PBEsol predicts that Al<sub>2</sub>GaAs<sub>3</sub> [I-4m2, No. 119] (under 2 GPa) (remark: without LO-TO splitting) has a top optical phonon of 393 cm⁻¹.
r2SCAN predicts that ordered Sn<sub>0.25</sub>Si<sub>0.75</sub> [P-6m2, No. 187] (under uniaxial strain of -0.5% in the [0001] direction) (remark: without LO-TO splitting) has a top optical phonon of 471 cm⁻¹.
SevenNet-0 (machine-learned potential) predicts that KGeO<sub>6</sub>I [P312, No. 149] (remark: without LO-TO splitting) has a top optical phonon of 643 cm⁻¹.
PBEsol gives Al<sub>4</sub>W<sub>2</sub>Nb<sub>5</sub>Ti [I4mm, No. 107] (+1.2% shear, axes [110] and [001]) (remark: without LO-TO splitting) a top optical phonon of 334 cm⁻¹.
r2SCAN predicts that HfYSbO<sub>6</sub> [P312, No. 149] (remark: without LO-TO splitting) has a top optical phonon of 672 cm⁻¹.
PET-OMAD-S (machine-learned potential) predicts that Na3ScO3 [Pm-3m] (remark: without LO-TO splitting) has a top optical phonon of 455 cm⁻¹.
SevenNet-0 (machine-learned potential) predicts that orthorhombic BeSiN2 [Pna21] (remark: without LO-TO splitting) has a top optical phonon of 885 cm⁻¹.
r2SCAN predicts that GaRbSbH [P3m1, No. 156] (remark: without LO-TO splitting) has a top optical phonon of 1611 cm⁻¹.
PET-OMat-S+D3(BJ) (machine-learned potential) gives AlCoMnTa [F-43m, No. 216] (remark: without LO-TO splitting) a top optical phonon of 345 cm⁻¹.
LDA predicts that Ca2C [Fm-3m] (remark: without LO-TO splitting) has a top optical phonon of 241 cm⁻¹.
LDA gives AlGaSeS [P3m1, No. 156] (remark: without LO-TO splitting) a top optical phonon of 439 cm⁻¹.
SevenNet-0 (machine-learned potential) gives Cu<sub>2</sub>LiSbS<sub>4</sub> [I-42m, No. 121] (at the lattice parameters of LiCu<sub>2</sub>BiS<sub>4</sub>) (remark: without LO-TO splitting) a top optical phonon of 294 cm⁻¹.
PET-MAD-S 1.6 (machine-learned potential) predicts that WC-type molybdenum mononitride [P-6m2, No. 187] (remark: without LO-TO splitting) has a top optical phonon of 392 cm⁻¹.
r2SCAN predicts that V<sub>2</sub>HfO<sub>4</sub> [Imma, No. 74] (remark: without LO-TO splitting) has a top optical phonon of 690 cm⁻¹.
r2SCAN gives Sc4HfTiIn6 [I4/mmm] (remark: without LO-TO splitting) a top optical phonon of 248 cm⁻¹.
HSE06 predicts that CuZnLaCa [P3m1, No. 156] (remark: without LO-TO splitting) has a top optical phonon of 290 cm⁻¹.